| Crystal | Symmetry | Case | Functional | Result | measured |
|---|---|---|---|---|---|
| trigonal BaSi2 | P-3m1, No. 164 | uniaxial strain ∥ [11-20]: -2.4%, transverse dimensions constant | HSE | calculated band gap 0.00 eV | unstrained BaSi2 (orthorhombic): band gap = 1.3 eV (polycrystal, resistivity vs temperature) |
| Pb2ZnSe2Te | P-3m1 | on the lattice of Pb2CdSe2Te | HSE | calculated smallest direct gap 0.907 eV | - |